Calculated properties

## As2Ga7N2P3 (Imm2, orthorhombic)
PET-OMat-S (machine-learned potential) results
softest optical mode frequency at q = 0 (negative if unstable): 53.87 cm⁻¹